formula, space group, system, functional, volume [Å³/atom]
In3Al2GaN5As, Cm, -1% uniaxial strain along [010], PBEsol, 14.6
W4NiGaS8, "F-43m, No. 216", -, GFN1-xTB (tight binding), 18.1